{"compound": "Ag4CdP12", "space_group": "P2_1/c, No. 14", "method": "r²SCAN", "density [g/cm³]": 4.60, "energy above competing phases [meV/atom]": 8, "cohesive energy [eV/atom]": 3.20}
{"compound": "VO2F", "space_group": "C2/m", "method": "r²SCAN+U+rVV10", "density [g/cm³]": 3.45, "energy above competing phases [meV/atom]": 11}
{"compound": "AlZr2", "space_group": "Cmmm, No. 65", "expt.": "AlZr2 (phase not stated): density = 5.654 g/cm³ (X-ray density)", "method": "r²SCAN", "density [g/cm³]": 5.64, "energy above competing phases [meV/atom]": 41, "cohesive energy [eV/atom]": 5.35, "states at Fermi level [per eV per atom]": 0.95}
{"compound": "platinum monosulfide (PtS)", "space_group": "P6_222, No. 180", "expt.": "PtS (P42/mmc): cohesive energy = 4.83 eV per atom; PtS (cooperite, P42/mmc): density = 10.254 g/cm³ (298 K, X-ray diffraction)", "method": "r²SCAN", "density [g/cm³]": 11.04, "energy above competing phases [meV/atom]": 309, "cohesive energy [eV/atom]": 4.55}
{"compound": "Hg2Te3Zn", "space_group": "Imm2, No. 44", "method": "r²SCAN", "density [g/cm³]": 7.14, "energy above competing phases [meV/atom]": 8, "cohesive energy [eV/atom]": 1.85}
{"compound": "AsCa2O8Re", "space_group": "I-4, No. 82", "method": "r²SCAN", "density [g/cm³]": 5.21, "energy above competing phases [meV/atom]": -13, "cohesive energy [eV/atom]": 5.46}
{"compound": "half-Heusler yttrium palladium bismuthide", "method": "r²SCAN", "density [g/cm³]": 8.98, "energy above competing phases [meV/atom]": -142, "cohesive energy [eV/atom]": 4.55}
{"compound": "BRe2Ta", "space_group": "Cmcm, No. 63", "method": "r²SCAN", "density [g/cm³]": 17.93, "energy above competing phases [meV/atom]": 20, "cohesive energy [eV/atom]": 7.78, "states at Fermi level [per eV per atom]": 0.25}
{"compound": "Mo4C15O4N3Cl8", "space_group": "Amm2", "method": "r²SCAN+rVV10", "density [g/cm³]": 3.33, "energy above competing phases [meV/atom]": 109, "cohesive energy [eV/atom]": 5.80, "states at Fermi level [per eV per atom]": 0.30}
{"compound": "BaVO3", "space_group": "P63/mmc", "method": "PBEsol", "density [g/cm³]": 6.23, "energy above competing phases [meV/atom]": 46, "states at Fermi level [per eV per atom]": 0.35}
{"compound": "Dy9H11S8", "space_group": "R-3m", "method": "r²SCAN+rVV10", "density [g/cm³]": 7.15, "energy above competing phases [meV/atom]": 56}
{"compound": "In2Se3", "space_group": "Cmc21", "expt.": "In2Se3 (hexagonal): density = 5.8 g/cm³ (298 K); In2Se3 (phase not stated): cohesive energy = 3.05 eV per atom (heats of formation)", "method": "r²SCAN+rVV10", "density [g/cm³]": 5.94, "energy above competing phases [meV/atom]": -20, "cohesive energy [eV/atom]": 3.35}
{"compound": "Au3Bi4Y3", "space_group": "I-43d, No. 220", "method": "r²SCAN+rVV10", "density [g/cm³]": 11.05, "energy above competing phases [meV/atom]": -8, "cohesive energy [eV/atom]": 4.23}
{"compound": "BiNa3Nd", "space_group": "P4/nmm, No. 129", "method": "r²SCAN", "density [g/cm³]": 3.65, "energy above competing phases [meV/atom]": 46, "states at Fermi level [per eV per atom]": 0.40}
{"compound": "Co3Fe8Ni", "space_group": "P4/mmm, No. 123", "method": "r²SCAN", "density [g/cm³]": 8.22, "energy above competing phases [meV/atom]": 11, "cohesive energy [eV/atom]": 4.81, "states at Fermi level [per eV per atom]": 0.29}
{"compound": "Ca2Nb2O7", "space_group": "P21", "expt.": "density = 4.39 g/cm³", "method": "r²SCAN", "density [g/cm³]": 4.49, "energy above competing phases [meV/atom]": -20, "cohesive energy [eV/atom]": 6.56}